Q: What does DFT (r2SCAN) give for the Ba16Cu32O31Se (013) surface (Imm2)?
A: The surface energy σ is 0.7 J/m2.

Task: estimate the DFT (r2SCAN) result for the Zr4PtGa (211) surface (I422).
Answer: surface energy σ 1.7 J/m2

Task: estimate the DFT (r2SCAN) result for the HoPd5Si (113) surface (P4/mmm).
Answer: surface energy σ 1.8 J/m2

Task: estimate the DFT (r2SCAN) result for the NbAs2 (10-1) surface (C2/m).
Answer: surface energy σ 1.1 J/m2

Task: estimate the DFT (r2SCAN) result for the MnNi14Al (201) surface (P4/mmm).
Answer: surface energy σ 2.3 J/m2

Task: estimate the DFT (r2SCAN) result for the orthorhombic TaNi3 (201) surface (no spin).
Answer: surface energy σ 2.7 J/m2

Task: estimate the DFT (r2SCAN) result for the Pt5PbSi (113) surface (P4/mmm).
Answer: surface energy σ 1.4 J/m2

Q: What does DFT (r2SCAN) give for the (301) surface of LaMg8Al4 (I4/mmm)?
A: The surface energy σ is 0.9 J/m2.

Task: estimate the DFT (r2SCAN) result for the AcIr3Ga2 (10-11) surface (P6/mmm).
Answer: surface energy σ 1.6 J/m2

Task: estimate the DFT (r2SCAN) result for the Heusler Ni2ZrGa (111) surface (Fm-3m) (no spin).
Answer: surface energy σ 2.0 J/m2

Task: estimate the RPBE result for the CuNiSe2 (010) surface (P-1) (no spin).
Answer: surface energy σ 0.2 J/m2

Q: What does DFT (r2SCAN) give for the Cu3In2GaSe6 (20-1) surface (C2)?
A: The surface energy σ is 0.4 J/m2.

Q: What does DFT (r2SCAN) give for the Mg2HgZnSe4 (102) surface (I-42m)?
A: The surface energy σ is 0.4 J/m2.

Task: estimate the DFT (r2SCAN) result for the (010) surface of Al5As3Se3 (Cm).
Answer: surface energy σ 0.7 J/m2

Q: What does r2SCAN+rVV10 give for the MgCd3(CO3)4 (01-12) surface (R-3)?
A: The surface energy σ is 0.9 J/m2.

Q: What does DFT (r2SCAN) give for the (101) surface of Sr3Ga4O9 (P-1)?
A: The surface energy σ is 1.0 J/m2.

Q: What does DFT (r2SCAN) give for the Nb5Ge4 (100) surface (Pnma)?
A: The surface energy σ is 1.6 J/m2.

Task: estimate the DFT (r2SCAN) result for the (121) surface of Cu4Ga (I4/m).
Answer: surface energy σ 1.3 J/m2

Task: estimate the DFT (r2SCAN) result for the Tl6Te3S (121) surface (P21/c) (remark: perhaps lowered by a distortion).
Answer: surface energy σ 0.1 J/m2

Task: estimate the DFT (r2SCAN) result for the (041) surface of HoGeSi (Cmcm).
Answer: surface energy σ 0.8 J/m2

Q: What does DFT (r2SCAN) give for the W2Ni3Si (11-20) surface (P63/mmc)?
A: The surface energy σ is 3.0 J/m2.

Q: What does DFT (r2SCAN) give for the Zr2NbGe2 (111) surface (P4/mbm)?
A: The surface energy σ is 2.0 J/m2.

Q: What does DFT (r2SCAN) give for the spinel CoRh2O4 (100) surface?
A: The surface energy σ is 1.8 J/m2.

Task: estimate the DFT (r2SCAN) result for the Mo3Zn2N (111) surface (P4132).
Answer: surface energy σ 2.3 J/m2